Q: What does r2SCAN, harmonic give for LaAgOS (lanthanum silver oxysulfide) (#129) (element: Ag)?
A: The single-axis r.m.s. atomic displacement √⟨u²⟩ of Ag at T = 298 K (r2SCAN meta-GGA) is 0.164 Å.